DFT (r2SCAN) predicts that an O atom (bonded to 3 Ga; 2.78 Å from the defect) at interstitial H (charge -1; as a hydroxyl; nearest metals Ga at 2.5 Å, Ga at 2.5 Å, Zn at 2.5 Å, Zn at 2.6 Å and Zn at 2.8 Å) in amorphous Ga-Zn oxide (Ga:Zn = 1:1) (remark: such values missed their lab check; a learned potential made the glass; metals trap two of the electrons, and in HSE06 such forms are almost never as stable as charge +1) has a ¹⁷O C_Q of 5.40 MHz and an asymmetry parameter η of the electric field gradient tensor of 0.44.
rev-vdW-DF2 gives atomic Al adsorbed on Al/Ni-terminated NiAl(110) precovered with 6.4 O per nm² (surface cell area 0.94 nm²) (remark: the search may have missed a lower arrangement of the layer) a d_min(Al–Ni), adsorbate Al to surface Ni of 2.65 Å and a shortest aluminum-aluminum bond from adsorbate to surface of 2.74 Å.
r²SCAN+rVV10 predicts that polar orthorhombic (Pca21) HfO2 with Al on 3.12% of the cation sites, Sc on 3.12% of the cation sites and compensating vacancies on 1.56% of the O sites (stress-free, one quasi-random Hf30AlScO63 cell) has an effective coordination number (ECN) of O of 3.4 and a mean bond distance of O to its bonded neighbours of 2.117 Å.
scalar-relativistic Hartree-Fock gives a pair of neutral La and Bi atoms in vacuum (lowest-lying state found, measured from the free-atom dissociation limit) (remark: not checked against measurements; lacks spin-orbit coupling, which matters here) a potential energy of interaction with the atoms 2 Å apart of 11.27 eV, a potential energy of interaction with the atoms 2.2 Å apart of 4.971 eV, a potential energy of interaction with the atoms 2.4 Å apart of 1.887 eV and a potential energy of interaction with the atoms 2.6 Å apart of 0.487 eV.
RPBE on rescaled rev-vdW-DF2 geometries predicts that oxygen outdiffusion at the iridium (111) surface (least strongly bound atom of the O adlayer (10.3 nm⁻², 6 per cell), from its lowest-energy site within 2.15 Å below the surface to its lowest-energy adsorption site, other adatoms remaining on the surface) (remark: not checked against measurements; the saddle leads to a state with a displaced host atom) has an effective barrier for the overall process, ZPE not included of 0.19 eV.
ωB97M-V/C-PCM//B3LYP-D4 gives the cleavage of the Sc–O bond by H2O2 (O–O bond retained) in water for the Sc(OH)2(H2O)-OSc(OH)2(H2O) cluster model of Sc2O3 (explicit solvation by 3 extra H2O, etchant conc. 1 M, alternate mechanism to the lowest found, via initial addition of the new ligand to the metal) (remark: this method missed its lab check; the metal has fewer neighbors than in many solids, so may react far more easily than its film; the metal may hold too few waters; ωB97M-V's barriers on metals are below measured ones; forms with a further bridge, which can be much lower, were left out) a Δ‡G at 25 °C (greatest increase from the reactants or any preceding local minimum) of 71.7 kJ/mol.
rev-vdW-DF2 predicts that the reaction Cu(Cp)* + H* → Cu* + CpH* on Al-terminated θ-CuAl2(001) (remark: the saddle is only one stage's, and another may be higher; DFT didn't follow the whole path) has a Cu–C distance in the transition state, breaking bond of 2.10 Å, a forming C-H bond distance at the TS of 1.42 Å, a rigid-slab imaginary frequency at the first-order saddle point, given as a positive number of 1014 cm⁻¹, a total net Bader charge of the adsorbed species in the TS geometry of -1.54 e and a ZPE difference between transition state and initial state of -0.07 eV.
transition-state theory with Eckart tunneling on PW6B95-D3(BJ)//ωB97X-D3(BJ) predicts that the gas-phase addition MoO2Br2 + HCl → MoO(OH)Br2Cl (remark: not checked against measurements; part of the path wasn't followed, so the barrier may be higher; may be far slower at low pressure) has a log₁₀ of the rate coefficient in cm³ molecule⁻¹ s⁻¹ at 100 °C in the high-pressure limit of -21.9, a log₁₀ of the rate coefficient in cm³ molecule⁻¹ s⁻¹ at 200 °C in the high-pressure limit of -20.2, a log₁₀ of the rate coefficient in cm³ molecule⁻¹ s⁻¹ at 300 °C in the high-pressure limit of -19.0 and a log₁₀ of the rate coefficient in cm³ molecule⁻¹ s⁻¹ at 400 °C in the high-pressure limit of -18.1.
HSE06 on r²SCAN+rVV10 geometries predicts that polar orthorhombic (Pca21) ZrO2 with Ge on 6.25% of the cation sites ((111) film at +2% biaxial strain, one quasi-random Zr30Ge2O64 cell, uniform polarization reversal through the tetragonal structure) (remark: the polar phase is strongly distorted; the tetragonal structure is distorted) has a calculated E_gap (at the transition state) of 5.5 eV.
r²SCAN+SOC + Boltzmann transport with a constant mean free path predicts that BiBa2 in I4/mmm, no. 139 (r2SCAN-optimized geometry) (remark: not checked against measurements; without dispersion, so weakly bound layers or chains may lie too far apart) has a transverse orbital magnetoresistance Δρ/ρ at Bλ = 100 T nm (averaged over three axes) of 5.2 %, a transverse orbital magnetoresistance Δρ/ρ at Bλ = 1000 T nm (averaged over three axes) of 120 %, an orbital Δρ/ρ (B ∥ I, three-axis average, Bℓ = 100 T nm) of 3.0 % and an orbital Δρ/ρ (B ∥ I, three-axis average, Bℓ = 1000 T nm) of 33 %.
r²SCAN+rVV10 gives the removal of one surface atom as RuCl4(g) on Ru(0001) surface carrying 15.9 adsorbed chlorine atoms per nm², with no termination before adsorption (0.76 nm² surface cell) (remark: not checked against measurements; a rebuilt layer, which a real surface needn't reach; an upper bound) a lowest removal energy found among the sites, with any ligands supplied by the surface of 1.65 eV.
DD-PBE0 predicts that molecular O2 trapped interstitially in an amorphous In/Ga/Zn oxide, In:Ga:Zn = 3:2:1 (at the edge of a void, where it stays an S = 1 O2 molecule at net charge 0, one O with no metal neighbor and the other attached to In at 2.39 Å) (remark: a learned potential made the glass; not checked against measurements, and a related check on crystals missed; one site in one model) has an effective correlation energy U_eff of 0.28 eV.